crystal, case, functional, remark, result
hydroxylated α-Al2O3(0001) termination with 15.3 μ-OH/nm², "surface O atom (bonded to H and 2 Al, and to Zr of the adsorbate; donating 2 H bonds to O; 0.1 Å above the adsorbate-free surface's top heavy atom; one of 2 alike) beside the adsorbed product of the step O-H* + ZrCp(NMe2)3 → O-Zr(C5H5)(NMe2)2* + HNMe2, adsorption density 0.73 nm⁻²", r2SCAN on r2SCAN+rVV10 geometries, the product may have lower forms, ground-state partial charge on O from Bader analysis -1.50 e; Bader charge of O with the core hole (hole charge included) -0.93 e; range of initial-state O 1s core-level shifts among like atoms (max − min) 0.10 eV
α-quartz SiO2(0001) with 9.7 geminal silanols per nm², "surface O atom (bonded to H, and to C of the adsorbate; accepting an H bond from O, donating an H bond to O; 0.7 Å above the adsorbate-free surface's top heavy atom) beside reacted CF2 (turned into CHF2O (with OH from the slab, on Si)), coverage 0.70 per nm²", r2SCAN on r2SCAN+rVV10 geometries, other products may be lower, ground-state partial charge on O from Bader analysis -1.26 e; Bader charge of O with the core hole (hole charge included) -0.74 e
monoclinic hafnia, "pair made of N in an interstitial position and Sn replacing Hf (N(i)–Sn(Hf)), charge state -3, at the O site coordinated by 3 Hf at 2.04–2.14 Å", r2SCAN meta-GGA, -, q_Bader(O) averaged over 2 atoms 3.7 Å from the defect center -1.35 e; Bader atomic charge at a single Hf site (distance to defect centre: 3.8 Å) 2.64 e; Bader atomic charge at a single O site (distance to defect centre: 4.1 Å) -1.35 e; Bader atomic charge at a single O site (distance to defect centre: 5.9 Å) -1.35 e
bare a-InGaZnO4, "surface O atom (bonded to H, Ga and In; donating an H bond to O; 0.3 Å below the adsorbate-free surface's top heavy atom) beside reacted HCl (split into Cl (on Zn) and H (on O)), adsorption density 0.86 nm⁻²", r2SCAN on r2SCAN+rVV10 geometries, "one small patch, and a learned potential made the glass; other products may be lower", ground-state partial charge on O from Bader analysis -1.25 e; Bader charge of O with the core hole (hole charge included) -0.79 e